Calculated properties

hydroxylated monoclinic HfO2(001) (7.6 bridging OH per nm²) with adsorbed BCl3, molecular adsorption, coverage 0.95 nm⁻² by ωB97M-V//r2SCAN+rVV10 (remark: not checked against measurements) -> adsorption energy (negative if bound) -2.11 eV
cyclo[C(C(C)(CH2))CHCHC(CH2)CHCH](ads) → cyclo[C(C(C)(CH))CHCHC(CH2)CHCH](ads) + H(ads) on Ru(0001) by rev-vdW-DF2 (remark: not checked against measurements) -> reaction energy (each species adsorbed separately) 0.15 eV
breithauptite (nickel antimonide) by RPBE (remark: not checked against measurements) -> ballistic conductance per area (across the (0001) plane) 0.795 ×10¹⁵ S/m², ballistic conductance per area (across the (10-10) plane) 0.785 ×10¹⁵ S/m², ballistic conductance per area (across the (11-20) plane) 0.794 ×10¹⁵ S/m², ballistic conductance per area (across the (10-11) plane) 0.766 ×10¹⁵ S/m², ballistic conductance per area (mean over all planes) 0.771 ×10¹⁵ S/m²
gas-phase reaction ZnH(OSiMe3) → ZnH + OSiMe3 by ωB97M(2)//PBE0-D3(BJ) (remark: not checked against measurements) -> bond dissociation enthalpy at 298 K 458.1 kJ/mol
bare cubic TaN(100), distorted, Si atom (in H2ISi; bonded to 2 H and I, and to Ta of the surface) of reacted SiH2I2 (split into H2ISi (on Ta) and I (on Ta)), coverage 0.65 per nm² by r2SCAN ΔSCF on r2SCAN+rVV10 geometries (remark: not checked against measurements; the thin slab distorts; the surface is metastable, as it has a lower form; the slab is probably too thin, so it may be 0.4 eV off; other products may be lower) -> core-level Si 2p3/2 binding-energy shift (relative to Si bonded to 2 H and 2 I in gaseous SiH2I2, after adding the adsorbate-free surface's work function) -4.61 eV, initial-state part of the Si 2p3/2 shift (relative to Si bonded to 2 H and 2 I in gaseous SiH2I2, after adding the adsorbate-free surface's work function) -2.25 eV, final-state (screening) part of the Si 2p3/2 shift (relative to Si bonded to 2 H and 2 I in gaseous SiH2I2, after adding the adsorbate-free surface's work function) -2.36 eV
gaseous Al(O)H, name: hydridooxoaluminium by ωB97M-V without VV10//ωB97X-D3(BJ) (remark: not checked against measurements) -> mean static electronic polarizability 4.92 Å³
surface reaction cyclo[C(CH2CH3)(SiCl)CHCHCHCH](ads) → EtCp(ads) + SiCl(ads) on Ru/Si-terminated RuSi(110) (CsCl structure) by harmonic transition-state theory on optB88-vdW//rev-vdW-DF2 (remark: the same calculation in rev-vdW-DF2 missed its lab check on barriers) -> log10 of the forward rate constant in s⁻¹ (200 °C) 7.3, log10 of the forward rate constant in s⁻¹ (300 °C) 8.5, log10 of the forward rate constant in s⁻¹ (400 °C) 9.3, log10 of the backward rate constant in s⁻¹ (300 °C, per site at unit coverages) 8.7
Cl on O's site in amorphous InGaZnO4 of low density (5.24 g/cm³), at an O site originally bonded to Ga at 1.81 Å, Ga at 1.86 Å, Zn at 2.00 Å, Fermi level at the conduction band minimum, against ½Cl2 and ½O2 by r²SCAN (remark: a learned potential made the glass; not checked against measurements; one site in one model) -> formation energy (charge +1) 1.27 eV